Simulation summary

CaNiPtO4 (space group Imma, no. 74) by r2SCAN+U => splitting between the top valence band and the next same-spin band 0.27 eV
AgAuV2S4 (space group P-3m1, no. 164) by DFT (r2SCAN) => net magnetization 0.00 μB per atom